First-principles data

NaRb₂P (P6₃/mmc), (10-10) facet, 4.6 Å thick; HSE06; electron affinity (EA): 1.47 eV
Al₂InNAs₂ (Cm), (010) facet, 7.5 Å thick; PBEsol; electron affinity (EA): 3.94 eV
InAl2P2As (Cm), (010) surface, 10.0 Å film; HSE06; electron affinity (EA): 4.21 eV
Pt₃VS₂Se₆, 2D sheet; r²SCAN; electron affinity (EA): 5.09 eV
ordered PtS₀.₅Se₁.₅, neutral Pt vacancy defect (Vac_Pt) (next to 2 S and 4 Se) in a sheet, 24 atoms per supercell; HSE06; electron affinity (EA): 4.84 eV
ordered LiBa₀.₅Sr₀.₅Bi (P-3m1), (11-20) facet, 9.9 Å thick; HSE06; electron affinity (EA): 2.51 eV
PH₄I (P4/nmm), 2D sheet, 3 layers thick; r²SCAN+D4; electron affinity (EA): 3.32 eV
LaBS₃ (P2₁/m), (100) facet, 10.0 Å thick; LDA; electron affinity (EA): 4.21 eV
TiNaK₂OF₅ (I4mm), (100) facet, 11.7 Å thick; HSE06; electron affinity (EA): 2.05 eV
ordered GaTe₀.₅S₀.₅, 2D sheet; r²SCAN+D3(BJ)-ATM; electron affinity (EA): 4.02 eV
ordered Cd₀.₄Zn₀.₆Se (I-4m2), (100) facet, 8.2 Å thick; HSE06; electron affinity (EA): 3.79 eV
Na3SbCo2O6 (C2/m), (010) surface, 4.5 Å film; HISS (remark: doubtful: the result may owe much to the strain of another method's geometry); electron affinity (EA): 1.79 eV
12H-cadmium(II) iodide (P-3m1), 2D sheet, 1L nanosheet; rev-vdW-DF2; electron affinity (EA): 4.11 eV
BiTlNaRb (R3m), (11-20) facet, 7.9 Å thick; HSE06; electron affinity (EA): 2.49 eV
Sn₂Ti₂ZrSe₁₀, 2D sheet; PBEsol; electron affinity (EA): 5.41 eV
ordered InTe₀.₅S₀.₅ (R3m), 2D sheet, 3 layers thick; LDA (remark: doubtful); electron affinity (EA): 5.79 eV
CdInSbSe (R3m), (11-20) surface, 6.7 Å film; HSEsol; electron affinity (EA): 3.92 eV
PbKP (P6₃mc), (11-20) facet, 8.3 Å thick; r²SCAN; electron affinity (EA): 2.73 eV
ordered HgSe₀.₄Te₀.₆ (I-4m2), (100) facet, 9.0 Å thick; r²SCAN; electron affinity (EA): 4.46 eV
ordered In₀.₇₅Al₀.₂₅As₀.₅Sb₀.₅ (P3m1), (11-20) facet, 8.8 Å thick; LDA; electron affinity (EA): 4.03 eV
ZnHgMgS₃ (Imm2), (100) facet, 7.9 Å thick; mTASK; electron affinity (EA): 3.20 eV
ErH₃O₃ (P6₃/m), (0001) facet, 5.2 Å thick; PBEsol (remark: not the ground state; doubtful: the run may have ended in a false, metastable or unconverged electronic or spin state); electron affinity (EA): 4.39 eV
ordered Mg₀.₅Cd₀.₅S₀.₅Se₀.₅ (Cm), (010) facet, 4.2 Å thick; PBEsol; electron affinity (EA): 3.57 eV
Pb3SnSe4 (P4/mmm), (110) surface, 9.1 Å film; HSE06; electron affinity (EA): 3.55 eV